First-principles data

At the DFT (r2SCAN) level, Rb2K2Lu4Nb2O13 (C2/c) shows a net magnetic moment μ of 0.00 Bohr magnetons per atom.

At the r2SCAN+U level, Li2MnOF3 (C2/m, no. 12) (remark: the magnetic order is undecided) shows a net magnetic moment μ of 0.57 Bohr magnetons per atom.

At the DFT-PBE level, NdPtSi (I41md) (remark: 4f moments left out) shows a net magnetic moment μ of 0.00 Bohr magnetons per atom.

At the DFT-PBE level, the cesium iron tungsten oxide Cs2Fe2WO7 (C2, no. 5) shows a net magnetic moment μ of 0.00 Bohr magnetons per atom.

At the r2SCAN+rVV10 level, LiMg(CN2)(N3) (P2/m, no. 10) shows a net magnetic moment μ of 0.00 Bohr magnetons per atom.

According to DFT (r2SCAN), the neodymium manganese aluminum sulfide Nd3MnAlS7 (P63, no. 173) (remark: 4f moments left out) has a net magnetic moment μ of 0.00 Bohr magnetons per atom.

At the r2SCAN+rVV10 level, the lead tin oxide PbSnO2 (Pmma, no. 51) shows a net magnetic moment μ of 0.00 Bohr magnetons per atom.

According to DFT-PBE, LuCu2 (Imma) has a net magnetic moment μ of 0.00 Bohr magnetons per atom.

At the DFT-PBE level, Zn3PI3 (C2221) shows a net magnetic moment μ of 0.00 Bohr magnetons per atom.

According to DFT (r2SCAN), the lithium iron nitride Li3FeN2 (P1, no. 1) has a net magnetic moment μ of 0.00 Bohr magnetons per atom.

According to DFT-PBE, Dy3MgRh3 (R-3) (remark: 4f moments left out) has a net magnetic moment μ of 0.00 Bohr magnetons per atom.

According to DFT (r2SCAN), Lu2TaO4(AsO4) (I-4m2, no. 119) has a net magnetic moment μ of 0.00 Bohr magnetons per atom.

According to DFT (r2SCAN), M'-LuTaO4 (P2/c) has a net magnetic moment μ of 0.00 Bohr magnetons per atom.

At the DFT (r2SCAN) level, Ba2Cu2ThS5 (C2/m) shows a net magnetic moment μ of 0.00 Bohr magnetons per atom.

At the DFT (r2SCAN) level, NaSrIn8 (P4/mmm) shows a net magnetic moment μ of 0.00 Bohr magnetons per atom.

At the DFT-PBE level, Cs3GdCl6 (P21/c) shows a net magnetic moment μ of 0.70 Bohr magnetons per atom.

According to hybrid DFT (HSE06), NaInS2 (R-3m) has a net magnetic moment μ of 0.00 Bohr magnetons per atom.

At the DFT (r2SCAN) level, Y4MgNi2BiF (I4/mcm, no. 140) (remark: the magnetic order is undecided) shows a net magnetic moment μ of 0.19 Bohr magnetons per atom.

According to DFT (r2SCAN), AsF5 (P63/mmc) has a net magnetic moment μ of 0.00 Bohr magnetons per atom.

At the DFT (r2SCAN) level, Be2B2O5 (Ccc2, no. 37) shows a net magnetic moment μ of 0.00 Bohr magnetons per atom.

According to DFT (r2SCAN), the actinium bismuth antimonide Ac3Bi2Sb (P4/nmm, no. 129) has a net magnetic moment μ of 0.00 Bohr magnetons per atom.

According to DFT (r2SCAN), the gadolinium bismuth scandium oxide GdBiSc2O6 (P21/m, no. 11) (remark: the magnetic order is undecided) has a net magnetic moment μ of 0.00 Bohr magnetons per atom.

At the DFT (r2SCAN) level, the gold iodide AuI (P42/ncm, no. 138) shows a net magnetic moment μ of 0.00 Bohr magnetons per atom.

According to DFT (r2SCAN), NaZnAl3As4 (P-43m) has a net magnetic moment μ of 0.00 Bohr magnetons per atom.

According to DFT (r2SCAN), Ag2ZrSe3 (C2/m) has a net magnetic moment μ of 0.00 Bohr magnetons per atom.

At the DFT-PBE level, intermetallic Ca7YIr2 (Cm, no. 8) shows a net magnetic moment μ of 0.00 Bohr magnetons per atom.

According to DFT (r2SCAN), Ti4GeC3 MAX phase has a net magnetic moment μ of 0.00 Bohr magnetons per atom.

At the DFT (r2SCAN) level, intermetallic Mn3Ir2Au (P4/mmm, no. 123) shows a net magnetic moment μ of 0.00 Bohr magnetons per atom.

At the DFT-PBE level, intermetallic CsSnBi (Pnma, no. 62) shows a net magnetic moment μ of 0.00 Bohr magnetons per atom.

According to r2SCAN+rVV10, Cs2PdBr6 (I4/mmm) has a net magnetic moment μ of 0.00 Bohr magnetons per atom.

At the r2SCAN+rVV10 level, PtI4 (P3121) shows a net magnetic moment μ of 0.00 Bohr magnetons per atom.

At the HSEsol level, vacancy-ordered double perovskite K2PdCl6 (Fm-3m) shows a net magnetic moment μ of 0.00 Bohr magnetons per atom.